Calculated properties

regular Si-Si bond with added N near the interface of nitrided SiO2 on Si(001), in the silicon, 1.2 Å away from interface 1
functional: HISS
remark: one site in one model; shallow levels aren't counted
preferred charge state for a Fermi level at the Si valence-band edge: 0.00 e
thermodynamically stable charge state for EF at the Si CBM: -1 e